Computed values

crystal	system	method	remark	vertical level above valence band of orthorhombic Hf0.5Zr0.5O2 (charge -1 to -2) [eV]	relaxation energy after the vertical transition (charge -1 to -2) [eV]	vertical level above valence band of orthorhombic Hf0.5Zr0.5O2 (charge -2 to -1) [eV]	relaxation energy after the vertical transition (charge -2 to -1) [eV]	mass-weighted displacement ΔQ between the charge states (-1/-2) [amu^½ Å]
interstitial O near the orthorhombic Hf₀.₅Zr₀.₅O₂(100)/amorphous Al₂O₃ interface	0.6 Å into the orthorhombic Hf0.5Zr0.5O2 from interface 1, bonded to 1 Al + 1 Hf + 1 O + 1 Zr at charge +2, bonded to 1 Al + 1 Hf + 1 Zr at charge -2	hybrid DFT (HSE06)	one site in one model; a metastable level; the defect moves or rebonds away from this site; this method missed its lab check; includes rebonding	4.15	2.06	0.57	1.52	7.1